Computed values

At the r²SCAN+rVV10 level, a (001) superlattice of perovskite SrTiO3 and CaTiO3 (1 and 3 cation planes in turn, stress-free, space group Pmc21, pseudocubic axes a ≤ b) (remark: this method missed its lab check; omits the quantum motion that keeps real SrTiO3 non-polar) shows a soft TO mode frequency for E ∥ a of 74 cm^-1, a soft-mode frequency along the b axis of 74 cm^-1, a soft-mode wavenumber along c of 83 cm^-1, a fraction of the a-axis ionic permittivity due to the soft mode of 0.22, a Δε_soft/ε_ion along b of 0.22 and a fraction of the c-axis ionic permittivity due to the soft mode of 0.94.

According to r²SCAN+rVV10, Si-alloyed SrZrO₃ perovskite with 1 Si on the Zr sublattice per 8 formula units (fully optimized at 0 GPa, space group R-3, pseudocubic axes chosen so that a ≤ b ≤ c) (remark: this method missed its lab check) has a soft TO mode frequency for E ∥ a of 73 cm^-1, a soft-mode frequency along the b axis of 73 cm^-1, a soft-mode wavenumber along c of 73 cm^-1, a fraction of the a-axis ionic permittivity due to the soft mode of 0.19, a Δε_soft/ε_ion along b of 0.19 and a fraction of the c-axis ionic permittivity due to the soft mode of 0.19.

At the r²SCAN+rVV10 level, perovskite SrZrO₃ with 2 substitutional Y_Sr and 1 V_Sr in 8 formula units (most stable configuration found, stress-free, Pm symmetry, pseudocubic setting (a ≤ b ≤ c)) (remark: this method missed its lab check) shows a soft TO mode frequency for E ∥ a of 85 cm^-1, a soft-mode frequency along the b axis of 230 cm^-1, a soft-mode wavenumber along c of 231 cm^-1, a fraction of the a-axis ionic permittivity due to the soft mode of 0.18, a Δε_soft/ε_ion along b of 0.33 and a fraction of the c-axis ionic permittivity due to the soft mode of 0.14.

According to r²SCAN+rVV10, rock-salt MgO with 2 Ti for Mg and 4 Li for Mg in 16 formula units (lowest arrangement found, stress-free, space group C2/m, pseudocubic axes a ≤ b ≤ c) (remark: this method missed its lab check) has a soft TO mode frequency for E ∥ a of 259 cm^-1, a soft-mode frequency along the b axis of 259 cm^-1, a soft-mode wavenumber along c of 203 cm^-1, a fraction of the a-axis ionic permittivity due to the soft mode of 0.12, a Δε_soft/ε_ion along b of 0.12 and a fraction of the c-axis ionic permittivity due to the soft mode of 0.16.

According to r²SCAN+rVV10, a perovskite BaTiO₃/CaTiO₃ (111) superlattice (1 then 1 cation planes, unstressed, s.g. R3, a ≤ b ≤ c in pseudocubic axes) (remark: this method missed its lab check; the cell is polar, so this may be a frozen ferroelectric's response) has a soft TO mode frequency for E ∥ a of 108 cm^-1, a soft-mode frequency along the b axis of 108 cm^-1, a soft-mode wavenumber along c of 108 cm^-1, a fraction of the a-axis ionic permittivity due to the soft mode of 0.13, a Δε_soft/ε_ion along b of 0.13 and a fraction of the c-axis ionic permittivity due to the soft mode of 0.13.

At the LDA level, Ga/Mo co-substituted rutile TiO₂ (2 Ga and 1 Mo per 16 f.u., each replacing one Ti) (energetically lowest arrangement found, zero-stress geometry, Fmm2, a_rutile ≤ b_rutile (ideal rutile cell)) (remark: the same calculation in r2SCAN+rVV10 missed its lab check; functionals disagree on whether it's polar; the cell is polar, so this may be a frozen ferroelectric's response; undoped rutile TiO2 comes out much too soft) shows a soft TO mode frequency for E ∥ a of 23 cm^-1, a soft-mode frequency along the b axis of 23 cm^-1, a soft-mode wavenumber along c of 77 cm^-1, a fraction of the a-axis ionic permittivity due to the soft mode of 0.62, a Δε_soft/ε_ion along b of 0.62 and a fraction of the c-axis ionic permittivity due to the soft mode of 0.21.

According to LDA, rutile TiO₂ with 1 Ti replaced by Gd and 1 O by F in a supercell of 16 formula units (lowest-energy config. found, stress = 0, SG Cm, ideal rutile axes, a ≤ b) (remark: the same calculation in r2SCAN+rVV10 missed its lab check; the rutile cell can't hold a distortion that may lower it; the cell is polar, so this may be a frozen ferroelectric's response; undoped rutile TiO2 comes out much too soft) has a soft TO mode frequency for E ∥ a of 96 cm^-1, a soft-mode frequency along the b axis of 155 cm^-1, a soft-mode wavenumber along c of 66 cm^-1, a fraction of the a-axis ionic permittivity due to the soft mode of 0.16, a Δε_soft/ε_ion along b of 0.19 and a fraction of the c-axis ionic permittivity due to the soft mode of 0.41.

At the PBEsol level, a perovskite BaTiO₃/BaZrO₃ (110) superlattice (3 and 1 cation planes in turn, stress-free, space group Pmm2, pseudocubic axes a ≤ b) (remark: the same calculation in r2SCAN+rVV10 missed its lab check; the cell is polar, so this may be a frozen ferroelectric's response) shows a soft TO mode frequency for E ∥ a of 81 cm^-1, a soft-mode frequency along the b axis of 81 cm^-1, a soft-mode wavenumber along c of 142 cm^-1, a fraction of the a-axis ionic permittivity due to the soft mode of 0.11, a Δε_soft/ε_ion along b of 0.11 and a fraction of the c-axis ionic permittivity due to the soft mode of 0.38.

According to PBEsol, perovskite-phase BaTiO₃ with Na occupying 1 of the Ba sites and Ta occupying 1 of the Ti sites in 8 formula units (Cm (No. 8), single SQS cell at zero stress, a ≤ b ≤ c in the pseudocubic setting) (remark: the same calculation in r2SCAN+rVV10 missed its lab check; the cell is polar, so this may be a frozen ferroelectric's response) has a soft TO mode frequency for E ∥ a of 159 cm^-1, a soft-mode frequency along the b axis of 159 cm^-1, a soft-mode wavenumber along c of 159 cm^-1, a fraction of the a-axis ionic permittivity due to the soft mode of 0.19, a Δε_soft/ε_ion along b of 0.19 and a fraction of the c-axis ionic permittivity due to the soft mode of 0.11.

According to r²SCAN+rVV10, perovskite CaTiO3 with 1 Sc for Ti and 1 interstitial H in 8 formula units (lowest arrangement found, stress-free, space group P1, pseudocubic axes a ≤ b ≤ c) (remark: this method missed its lab check; the cell is polar, so this may be a frozen ferroelectric's response) has a soft TO mode frequency for E ∥ a of 131 cm^-1, a soft-mode frequency along the b axis of 76 cm^-1, a soft-mode wavenumber along c of 151 cm^-1, a fraction of the a-axis ionic permittivity due to the soft mode of 0.30, a Δε_soft/ε_ion along b of 0.71 and a fraction of the c-axis ionic permittivity due to the soft mode of 0.15.